DFT results

According to DFT (r2SCAN), the bcc molybdenum (110) junction with a 7-atomic-plane N-terminated rock-salt TaN(111) liner (bottom/middle/top, surface cell ratio 6:5:6, ε$_{max}$ = 0.9%, in-plane rotation of close-packed rows between adjacent crystals 19° (lower interface), 19° (upper interface)) (remark: an idealized interface) has an interlayer spacing (between the lower Mo and the TaN) of 1.73 Å, a shortest Mo-N distance (between the lower Mo and the TaN) of 2.05 Å and a shortest Mo-Ta distance (between the lower Mo and the TaN) of 2.72 Å. According to DFT (r2SCAN), the fcc Cu(111) / Lu-terminated C15 Al2Lu(111) junction (stack order bottom → top, 13:3 coincidence-lattice match, strained by at most 1.7%, twist angle 16° between consecutive crystals' close-packed rows) (remark: an idealized interface) has an interlayer spacing (between the lower Cu and the upper Al2Lu) of 1.11 Å, a shortest Cu-Al distance (between the lower Cu and the upper Al2Lu) of 2.40 Å and a shortest Cu-Lu distance (between the lower Cu and the upper Al2Lu) of 2.84 Å.